First-principles data

Crystal; Space group; Functional; Result
LiAgIn2SeS3; P1; HSE; "maximum phonon frequency at Γ (simulation cell) 339.7 cm-1; excess enthalpy over a mechanical mixture of I-4 LiAgIn2S4 and I-4 LiAgIn2Se4 2.505 meV atom⁻¹"
strontium molybdate(VI); P21/m; GGA-PBEsol; maximum phonon frequency at Γ (simulation cell) 909.4 cm-1
Mg4STe2Se; Pm; r²SCAN; "maximum phonon frequency at Γ (simulation cell) 328.3 cm-1; excess enthalpy over a mechanical mixture of Amm2 Mg4STe3 and Amm2 Mg4SSe3 17.82 meV atom⁻¹"
Cs2SrSe2O8; R-3m; r²SCAN; maximum phonon frequency at Γ (simulation cell) 911.5 cm-1
AgHg2InSe4; I-42m; r²SCAN; maximum phonon frequency at Γ (simulation cell) 199.7 cm-1
Li2H6SO3; Amm2; HSE06+D3; maximum phonon frequency at Γ (simulation cell) 3757 cm-1
Co4As4SeS3; R3; HSE; maximum phonon frequency at Γ (simulation cell) 407.5 cm-1
HgPb3S4; P-43m; GGA-PBEsol; maximum phonon frequency at Γ (simulation cell) 251.4 cm-1
CsK4F5; C2/m; r²SCAN; maximum phonon frequency at Γ (simulation cell) 263.2 cm-1
PoSe2; C2/m; PET-MAD-S 1.6+D3(BJ) (machine-learned potential); maximum phonon frequency at Γ (simulation cell) 185.7 cm-1
Sr4Zr3PbO12; P-1; r²SCAN; "maximum phonon frequency at Γ (simulation cell) 763.2 cm-1; excess enthalpy over a mechanical mixture of Pnma SrZrO3 and Pnma SrPbO3 0.791 meV atom⁻¹"
K2OsO2BrCl3; Fmm2; GGA-PBEsol; maximum phonon frequency at Γ (simulation cell) 915.9 cm-1
SrZn2Cl6; C2/m; r²SCAN; maximum phonon frequency at Γ (simulation cell) 354.4 cm-1
Mg5Se2STe2; Cm; GGA-PBEsol; "maximum phonon frequency at Γ (simulation cell) 338.5 cm-1; excess enthalpy over a mechanical mixture of Imm2 Mg5Se3Te2 and Imm2 Mg5S3Te2 1.461 meV atom⁻¹; mh* (harmonic average over directions) 0.597 mₑ"
CdHg3O4; Pm-3m; PET-OMAD-S (machine-learned potential); maximum phonon frequency at Γ (simulation cell) 328.2 cm-1
Al3InS6; Cm; PET-OMat-S+D3(BJ) (machine-learned potential); "maximum phonon frequency at Γ (simulation cell) 515.8 cm-1; excess enthalpy over a mechanical mixture of I41md In2S3 and I41md Al2S3 -2.732 meV atom⁻¹"